Simulation summary

BiScTe3 (R3m) / r²SCAN+rVV10 / energy of formation -0.8 eV per atom
Li2CdSnTe4 (I-4) / r2SCAN / energy of formation -0.7 eV per atom
Ta2PtBe2 intermetallic (No. 127) / r2SCAN / energy of formation -0.6 eV per atom
ScCrO4 (scandium chromium oxide) (No. 65) / r²SCAN+U / energy of formation -2.5 eV per atom
NdAlGe (I41md) / r2SCAN / energy of formation -0.8 eV per atom
MgB7 (Imma) / r2SCAN / energy of formation -0.2 eV per atom
NiAsO3 (P-1) / r²SCAN+U / energy of formation -1.3 eV per atom
Sc2InN (scandium indium nitride) (No. 194) / r2SCAN / energy of formation -1.3 eV per atom
BaHf(PO4)2 (C2/m) / r2SCAN / energy of formation -3.1 eV per atom
AgPS3 (No. 12) / r²SCAN+rVV10 / energy of formation -0.2 eV per atom
niobium tetrachloride (No. 12) / r²SCAN+rVV10 / energy of formation -1.6 eV per atom [experiment: formation enthalpy = -694.5 kJ/mol (298 K)]
Ca3GdTe4 (calcium gadolinium telluride) (No. 47) / r2SCAN / energy of formation -1.8 eV per atom